At the PET-OMAD-S (machine-learned potential) level, V2GaB (#194) shows a Hill-averaged shear modulus GH of 109.5 GPa, a Hill-averaged Young's modulus of 264.8 GPa, an elastic constant C11 of 279.7 GPa, an elastic constant C12 of 69.38 GPa, an elastic constant C13 of 99.94 GPa and an elastic constant C33 of 267.9 GPa.
According to PBEsol, NaBiSn2O6 (#12) has a calculated energy gap of 1.89 eV.
According to PBEsol, Ca2HfBiO6 (#12) has a volume per atom of 13.7 Å³/atom.
According to HSE06, Au7Pb (#225) (remark: doubtful) has a density of electronic states g(E) within roughly 0.2 eV on either side of the Fermi level of 0.319 states/eV per atom.
At the r²SCAN level, K2TeO4 (potassium tellurate) (#139) shows a calculated smallest direct gap of 2.641 eV.
At the MACE-MPA-0+D3(BJ) (machine-learned potential) level, Cu4Sb4Se3STe4 (Pm) (-2% biaxial strain in the (001) plane) shows an elastic strain energy of 4.247 meV per atom and a ⟨σ∥⟩ (tension positive) of -1.370 GPa.
According to PBEsol, Mn3Co5 (#25) has an a of 2.420 Å, a b-axis lattice constant of 7.767 Å, a length of lattice vector c of 4.250 Å, a mass density of 9.552 g cm⁻³, an average nearest-neighbor distance ⟨dNN⟩ of 2.380 Å and a shortest bond length from Co to its first coordination sphere of 2.370 Å.
According to HSE06, MgCdHg4Zn2Te8 (#8) has a calculated smallest direct gap of 0.739 eV.
According to DD-RSH-CAM, BaMgSeSO8 (#146) (at 5 GPa) has a calculated energy gap of 9.31 eV.
According to PET-MAD-S 1.6 (machine-learned potential), Cu3W13 (#38) has an E_form of 0.24 eV atom⁻¹.
At the PET-MAD-S 1.6 (machine-learned potential) level, MoRh4 (#139) shows a minimum optical phonon frequency ω_min at the Γ point (imaginary modes negative) of 92.34 cm^-1.
According to PBEsol, UIr2Si2 (I4/mmm) has a density of electronic states g(E) within roughly 0.4 eV on either side of the Fermi level of 1.374 states/eV per atom, a Hill-averaged shear modulus GH of 116.2 GPa, a Hill-averaged Young's modulus of 294.4 GPa, a largest single-site spin moment (m_max) of 1.607 μB, a VRH Poisson's ratio of 0.266 and a vL (polycrystal) of 5.078 km s⁻¹. Experimentally, UIr2Si2 (CaBe2Ge2 type, P4/nmm) has an ordered moment of 0.1 μB (for U, neutron diffraction).